First-principles data

r2SCAN+rVV10 gives the hexagonal MnAl₅ (10-10) surface (P-62m) (thickness t = 12.1 Å) a work function of 3.82 eV.
DFT-HSE06 predicts that monoclinic Sr₂Ni₂SnGe₃ (Cm) has a calculated band gap of 0.00 eV.
DFT-r2SCAN gives the orthorhombic HfTiC₂ (100) surface (Pmmn) (thickness t = 9.5 Å) a density of states within about 0.2 eV of the Fermi level of 0.295 states/eV per atom.
DFT-PBEsol gives Ca4CuNi (Pmn21) a density of states within about 0.4 eV of the Fermi level of 0.734 states/eV per atom and an energy of mixing from Ca2Ni and Ca2Cu in the Pnma structure of -2.673 meV/atom.
DFT-r2SCAN gives the monoclinic Na₂HOBr (010) surface (P2₁/m) (thickness t = 7.4 Å) a surface energy of 0.35 J/m2.
SOGGA gives V(Co)⁰ in tetragonal CaCo₄P₂ (P4₂/mnm) (supercell of 28 atoms) (remark: doubtful: the result may owe much to the strain of another method's geometry) a spin polarisation near the Fermi level of -9.59 %, a net spin moment of the cell of 2.492 μB and a largest spin moment on one atom of 0.897 μB.
r2SCAN+rVV10 predicts that Cᵢ⁰ in tetragonal Ti₃B₂ (P4/mbm) (supercell of 30 atoms) has a density of states within about 0.4 eV of the Fermi level of 0.816 states/eV per atom.
mBEEF gives Ir(Rh) in tetragonal RhPt₃ (I4/mmm) (1-in-8 replacement) (remark: doubtful: it includes the strain energy of another functional's geometry) a substitution energy of 0.40 eV.